First-principles data

MgCd2ZnTe4 (R3m) by r2SCAN (remark: without LO-TO splitting) => highest zone-center phonon 269 cm⁻¹
CdHgZn2Se4 (P3m1), +6.75% shear strain between [11-20] and [1-100] by r2SCAN (remark: without LO-TO splitting) => highest zone-center phonon 226 cm⁻¹
RbHI2 (C2/c) by r2SCAN+rVV10 (remark: without LO-TO splitting) => highest zone-center phonon 859 cm⁻¹
VPd2Pt (P4/mmm), -0.8% biaxial strain in the (100) plane by r2SCAN (remark: without LO-TO splitting) => highest zone-center phonon 218 cm⁻¹